1. trigonal Al1 Gd1 O2 in P$\bar{3}$: r²SCAN formation energy -3.0 eV/atom